AlGa2P2Sb in P3m1 by DFT-PBEsol (remark: without LO-TO splitting) -> ω_max(Γ) 418 cm⁻¹
Sn8AuSb in C222 by PET-OMAD-S (machine-learned potential) (remark: without LO-TO splitting) -> ω_max(Γ) 135 cm⁻¹
Al2MoTi in P4/mmm by PET-OMat-S (machine-learned potential) (remark: without LO-TO splitting) -> ω_max(Γ) 303 cm⁻¹
Zn6Te5O in P31m by MACE-MPA-0 (machine-learned potential) (remark: without LO-TO splitting) -> ω_max(Γ) 405 cm⁻¹
HfNbTi2O8 in Cm by SevenNet-l3i5 (machine-learned potential) (remark: without LO-TO splitting) -> ω_max(Γ) 778 cm⁻¹
AlBNAs in R3m by DFT-PBEsol (remark: without LO-TO splitting) -> ω_max(Γ) 863 cm⁻¹
Ge2Sn2S2TeSe in Pmm2 by MACE-MPA-0 (machine-learned potential) (remark: without LO-TO splitting) -> ω_max(Γ) 246 cm⁻¹
ordered In0.5Al0.5Sb in I-42d, biaxial ε_∥ = +1%, (001) plane by PBE+D4 (remark: without LO-TO splitting) -> ω_max(Γ) 307 cm⁻¹